Simulation summary

Formula & Symmetry & Case & Theory & Remark & Result & expt. \\
\hline
Zr3Ir2In3 & P-62m & - & DFT-PBEsol & - & mean atomic volume 19.7 Å^3/atom & - \\
rhombohedral BaPdCuSi & R3m & - & DFT-HSE06 & - & average DOS within approximately ±0.2 eV of the Fermi level 0.347 states/eV per atom; mean Fermi speed 7.183 10⁵ m/s & - \\
SrCa2LaNi & P4/mmm & - & r2SCAN+SOC & - & theoretical band-gap energy 0.00 eV & - \\
pyrite-type PbO2 & Pa-3 & +4.5% shear strain between [110] and [001] & DFT-r2SCAN & - & mean NN distance 2.171 Å; minimum first-shell distance around O 2.154 Å; distance from O to its farthest first-shell neighbor 2.234 Å & - \\
tetragonal ZnIn$_2$SiN$_4$ & I$\bar{4}$2m & - & GW (G0W0@r2SCAN) & - & theoretical band-gap energy 2.13 eV & - \\
GaAlSSe2 & Cc & -4.5% biaxial strain in the (001) plane & PBE0-1/3 & without LO-TO splitting & maximum zone-center phonon frequency (no LO-TO splitting) 511 cm^-1 & - \\
cubic MgSiF$_6$ & Fm$\bar{3}$m & - & DFT (LDA) & - & min. optical phonon freq. at Γ (imag. as negative) -49.43 cm^-1 & - \\
tetragonal PtCu$_4$ & I4/m & - & DFT-r2SCAN & - & min. optical phonon freq. at Γ (imag. as negative) 131.9 cm^-1 & - \\
orthorhombic AuAlSeS & Pma2 & - & DD-RSH-CAM & - & theoretical band-gap energy 3.09 eV & - \\
trigonal YAl$_2$S$_3$ & P$\bar{3}$m1 & - & DFT-HSE06 & - & elastic modulus C$_{33}$ 144.2 GPa; elastic modulus C$_{44}$ 64.31 GPa; isotropic Poisson ratio (VRH) 0.223; isotropic aggregate V$_P$ 6.618 km/s; transverse elastic wave velocity in the polycrystal 3.953 km/s; θ$_D$^el 500.0 K & - \\
orthorhombic K$_3$F$_2$Br & Immm & +1.5% uniaxial strain along [100] & SG4 & without LO-TO splitting & maximum zone-center phonon frequency (no LO-TO splitting) 215 cm^-1 & - \\
tetragonal Zr$_4$PtCu & I422 & - & DFT-HSE06 & - & mean atomic volume 19.6 Å^3/atom & - \\
MoAs2 & C2/m & +1.6% biaxial strain in the (001) plane & DFT-HSE06 & - & theoretical band-gap energy 0.00 eV & unstrained MoAs2 (C2/m): band gap 0 eV (a metal, no gap) \\
monoclinic TaNbV$_3$ & Cm & at 12 GPa & DFT-HSE06 & - & mean atomic volume 14.3 Å^3/atom & - \\
rhombohedral Sr$_6$Ca$_2$N$_4$Se & R3m & +0.8% biaxial strain in the (0001) plane & r2SCAN+D4 & - & mean atomic volume 26.8 Å^3/atom & - \\
rhombohedral Ag$_2$PbSnCl$_6$ & R3 & - & r2SCAN+SOC & - & electron effective mass 1.98 m_e & - \\
tetragonal Na$_2$MgTiSe$_4$ & I$\bar{4}$ & at 1 GPa & DFT-r2SCAN & - & theoretical minimum direct band gap 2.422 eV & - \\
tetragonal BaPdGa$_3$ & I4mm & - & TM & - & E$_f$ -0.56 eV/atom & - \\
monoclinic Cs$_2$SrSn$_2$Se$_2$S$_2$ & C2/m & - & DFT (LDA) & doubtful: it includes the strain energy of another functional's geometry & E$_f$ -1.14 eV/atom & - \\
NiCu2In4 & R-3m & +3% biaxial strain in the (0001) plane & optB86b-vdW & - & theoretical band-gap energy 0.00 eV & - \\
trigonal Ti$_2$PtAl$_3$ & P3m1 & - & EAM (force field) & doubtful: it relaxed to a cell whose proportions differ from the given one's by over 8% & bulk modulus K 98 GPa & - \\
orthorhombic Sr$_2$PtO$_4$ & Cmmm & - & DFT-HSE06 & - & theoretical band-gap energy 2.62 eV & - \\
orthorhombic ScAsO$_4$ & Pbcn & - & HISS & - & theoretical band-gap energy 6.86 eV & - \\
tetragonal LaCuGa$_2$Al & I$\bar{4}$m2 & - & BEEF-vdW & - & E$_f$ -0.51 eV/atom & - \\